| Formula | Case | Theory | Remark | Result |
|---|---|---|---|---|
| *CH<sub>3</sub>F → *CH<sub>3</sub> + *F over Mo(111) | - | harmonic transition-state theory on optB88-vdW//rev-vdW-DF2 | the same calculation in rev-vdW-DF2 missed its lab check on barriers | log10 of the forward rate constant in s⁻¹ (200 °C) 5.6; log10 of the forward rate constant in s⁻¹ (300 °C) 6.7; log10 of the forward rate constant in s⁻¹ (400 °C) 7.4; log10 of the backward rate constant in s⁻¹ (300 °C, per site at unit coverages) -12.2; log10 of the reaction probability per collision from the gas (300 °C) -4.3 |
| amorphous indium gallium zinc oxide with an atomic ratio of In:Ga:Zn = 3:2:1 | Zn atom (bonded to 5 O; 2.26 Å from the defect) at interstitial H (charge -1; as a hydroxyl; nearest metals Zn at 2.3 Å, In at 2.5 Å, Ga at 2.6 Å, In at 2.8 Å and In at 3.4 Å) | HSE06 on r2SCAN geometries | such values missed their lab check; a learned potential made the glass; it may ionize in a larger cell; metals trap two of the electrons, and in HSE06 such forms are almost never as stable as charge +1 | quadrupole coupling C_Q of ⁶⁷Zn -16.1 MHz |
| single gas-phase pair of neutral I and Pt atoms | lowest-energy state found, with respect to the isolated atoms | scalar-relativistic MP2 | not checked against measurements; less sure, as one determinant describes the pair poorly | interaction energy (0.6 Å apart) 2489.2 eV |
| Co monomer on Cu(100) with a quarter of the first-layer atoms replaced by Sn | - | transition-state theory on PBEsol with r2SCAN+rVV10's prefactor | not checked against measurements; the adatom is metastable, as it's lower once it enters or rearranges the surface; the added element's arrangement is assumed | rate per path of hopping in the easiest direction (25 °C) 61 s⁻¹; rate per path of hopping in the easiest direction (100 °C) 9500 s⁻¹; rate per path of hopping in the easiest direction (250 °C) 3e+06 s⁻¹; rate per path of hopping in the easiest direction (400 °C) 7.2e+07 s⁻¹ |